With DFT-PBEsol, we obtain for KAsS2 (space group P-3m1) (remark: without LO-TO splitting) a highest phonon wavenumber at q = 0 (without LO–TO splitting) of 280 cm^-1.
Calculations on Al8P7As (space group P3m1) (with the lattice vectors of Ga8P7As) with DFT-r2SCAN yield a calculated lowest direct bandgap of 2.614 eV.